PBEsol with the coupling to phonons gives LaH in Fm-3m an electronic heat capacity coefficient γel of 2.35 mJ/(mol K²).